C₅H₅BO₄ (space group P2₁/c), -2.4% (001) biaxial strain by GW (G₀W₀@r²SCAN) => computed E_gap 5.08 eV
NbSeTa (space group P4mm), P4mm ordering, 54% unlike pairs by DFT-LDA => computed E_gap 0.00 eV
S₂Se₆Sn₃V (space group P3m1) by HSE06 hybrid DFT => computed E_gap 0.00 eV
Co₂NiRuSi₂ (space group P3m1) by HSE03 => computed E_gap 0.00 eV
GaMgZn (space group P6₃/mmc) by HSE06 hybrid DFT => computed E_gap 0.00 eV
Cs₂PbS₄Zn₂ (space group C2/m), -0.8% (001) biaxial strain by r²SCAN-L => computed E_gap 1.85 eV
Cd₆S₅Te (space group R3) by HLE17 => computed E_gap 1.86 eV
Ag₃Al₂Sr (space group P6/mmm), uniaxially strained by -3% along [0001] by r²SCAN+rVV10 => computed E_gap 0.00 eV
In5AlN3Sb3 (space group Amm2) by HSE06 hybrid DFT => computed E_gap 0.00 eV
Ga₃Mg₃Ni₂Pd (space group P6̄), +2% axial strain along [112̄0] at fixed cross-section by vdW-DF => computed E_gap 0.00 eV
AsAt₃P₂Sr₆ (space group C2/c) by LAK => computed E_gap 2.16 eV
BPd₂ (space group I4/mcm) by HSE06 hybrid DFT => computed E_gap 0.00 eV